La$_3$Pd$_7$P$_4$ (No. 12) by r²SCAN => imaginary part of the interband dielectric function at 0.5 eV 35, imaginary part of the interband dielectric function at 0.75 eV 24, imaginary part of the interband dielectric function at 1 eV 24, imaginary part of the interband dielectric function at 1.25 eV 18, imaginary part of the interband dielectric function at 1.5 eV 16, imaginary part of the interband dielectric function at 2 eV 17